protonolysis reaction B(CH3)3(g) + CH3SH(g) → B(CH3)2(SCH3)(g) + CH4(g)
functional: ωB97X-D3(BJ)
distance between the newly bonded B and S atoms in the first product: 1.79 Å
MBO(B–S) for the new bond in the first product: 1.38
q_Hirshfeld(B) in product 1: 0.13 e
length of the newly formed H–C bond in the second product: 1.10 Å
second-product Mayer bond order for the newly created H–C bond: 1.00